{"compound": "Fe2IrB3", "space_group": "No. 155", "method": "r²SCAN", "calculated density [g/cm3]": 10.40, "average distance from each atom to its closest neighbor [Å]": 2.040, "length of lattice vector a [Å]": 4.805, "lattice constant c [Å]": 8.057, "avg. NN distance at the Ir site (6 neighbors) [Å]": 2.124}
{"compound": "ZrPt5Ag2", "space_group": "No. 139", "method": "r²SCAN", "calculated density [g/cm3]": 16.31, "average distance from each atom to its closest neighbor [Å]": 2.818, "length of lattice vector a [Å]": 4.041, "lattice constant c [Å]": 15.99, "avg. NN distance at the Pt site (12 neighbors) [Å]": 2.842}